manganese-doped 4H-SiC (P6_3mc) containing 3.0×10²¹ cm⁻³ of substitutional Mn_Si (6.25% of that sublattice), periodically repeated neutral dopants, k site coordinated by 4 C, r2SCAN lattice constants of the pristine host, site symmetry 3m, no SOC by LAK on r2SCAN geometries (remark: not checked against measurements; another form is close in energy, and other methods may prefer it) -> calculated mean energy of the 2nd-lowest majority-channel Mn d in-gap level relative to the valence band top 2.05 eV, calculated bottom of the second-lowest majority-spin Mn d level in the gap (above the valence band edge) 1.87 eV, calculated top of the second-lowest majority-spin Mn d level in the gap (above the valence band edge) 2.32 eV, filling of the second-lowest majority-spin Mn d level in the gap 0.0 %, share on Mn of the second-lowest majority-spin Mn d level in the gap 46 %